bare (110) face of RuAl, surface Ru atom (bonded to 6 Al and 4 Ru, and to N of the adsorbate; 0.2 Å above the adsorbate-free surface's top heavy atom) beside intact adsorbed NF3, coverage 1.00 per nm²
functional: RPBE ΔSCF on r2SCAN+rVV10 geometries
remark: its lab check passed, but had no case like this; at best metastable, as a reacted form is lower
Ru 3d5/2 binding energy shift relative to the substrate peak: 0.33 eV